crystal & symmetry & case & theory & volume [Å^3/atom] \\
\hline
Pb₂CSn & Ama2 & +1% biaxial strain in the (001) plane & PET-OMAD-S (machine-learned potential) & 26.0 \\